DFT results

VNbCSn (P-6m2) by DFT-r2SCAN → unit-cell parameter a 3.173 angstrom, c-axis length 13.43 angstrom, crystallographic density D_x 7.788 g cm⁻³, average nearest-neighbor distance 2.310 angstrom
LiVF6 (lithium vanadium fluoride) (C2/m, monoclinic) by DFT-r2SCAN → low-frequency dielectric constant 7.3